compound; symmetry; theory; result
monoclinic Nb1 Se4 Sn1; C2/m; r²SCAN+rVV10; heat of formation -0.59 eV/atom
monoclinic Mn5 O8 (31-1); C2/m; DFT (r2SCAN); surface energy σ 0.96 J/m2
tetragonal As2 Ba1 Mn2; I4/mmm; DFT (r2SCAN); net magnetization 0.00 Bohr magnetons per atom
tetragonal La2 Mg2 Te5; P42/nmc; r²SCAN+rVV10; volume 34.7 Å^3/atom
tetragonal Ba1 C3 Mg2 Y2; I4/mmm; DFT (r2SCAN); calculated electronic band gap 0.00 eV
hexagonal ordered W0.5Mo1.5N3; P6322; DFT (r2SCAN); volume 10.7 Å^3/atom
orthorhombic ordered Sn0.375Ge0.625; Pmn21; DFT (r2SCAN); volume 27.2 Å^3/atom
orthorhombic C1 Cr3 N2; Immm; DFT (r2SCAN); "largest atomic magnetic moment 2.17 μ_B; magnetisation μ0M 0.00 T; magnitude of the spin polarisation of the Fermi-level density of states 0.00 %; energy by which FM order is favored over the best competing order -131 meV per magnetic atom"